Simulation summary

| Compound | Symmetry | Case | Method | Mean electron effective mass [electron masses] |
|---|---|---|---|---|
| Cd1 Mg3 O4 | Pm, No. 6 | - | PBEsol | 0.29 |
| Ag2 Li1 Na1 O2 | C2/c, No. 15 | - | PBE | 1.05 |
| As3 B2 Cs2 O16 P1 Zn2 | P1, No. 1 | - | LDA | 0.56 |
| Ga2 S4 Zn1 | R-3m, No. 166 | 2D slab, 1-layer | revPBE+D3(BJ) | 0.21 |
| K5SrCaP3 | I-4m2 | - | PBEsol | 0.19 |
| Ca1 Cd1 O6 Si2 | C2/c, No. 15 | - | PW91 | 0.43 |
| Sc2InGaO6 | R3 | - | PBEsol | 0.43 |
| Ge2 O8 Si1 Sn1 | Immm, No. 71 | - | PBE+D3(BJ) | 0.25 |